Simulation summary

Crystal  Symmetry  Theory  Remark  Mixing energy relative to Cd3Zn2Se3Te2 and Cd3Hg2Se3Te2 in the Cm structure [meV/atom]
Cd3HgSe3Te2Zn  Cm  r2SCAN+D4  doubtful: it includes the strain energy of another functional's geometry  -1.542